Crystal & Space group & Functional & Magnetic moment [μB per atom] \\
\hline
SrCdSiSe₄ & No. 40 & r2SCAN meta-GGA & 0.0 \\
YPd₄AgHg & No. 119 & r2SCAN meta-GGA & 0.0 \\
Ni2Pd4Cu3In3 & I4/mmm & r2SCAN meta-GGA & 0.0 \\
K₇Tl₃Hg₉MoS₂₀ & No. 5 & r²SCAN+rVV10 & 0.0 \\
NaMg₆AlGe₃O₁₃(OH)F & No. 2 & r2SCAN meta-GGA & 0.0 \\
MgPtCdGa & No. 164 & r2SCAN meta-GGA & 0.0 \\
Ba₁₆W₇PoO₄₀ & No. 8 & HSE06 hybrid DFT & 0.0 \\
Rb₂C₁₀Te₃ & No. 10 & r²SCAN+rVV10 & 0.0 \\